Computed values

Within DFT-r2SCAN, Ti2WRu in P4/mmm, #123 is found to have an interband imaginary permittivity ε″ at 0.5 eV of 45, an interband imaginary permittivity ε″ at 0.75 eV of 43, an interband imaginary permittivity ε″ at 1 eV of 20, an interband imaginary permittivity ε″ at 1.25 eV of 18, an interband imaginary permittivity ε″ at 1.5 eV of 21 and an interband imaginary permittivity ε″ at 2 eV of 23.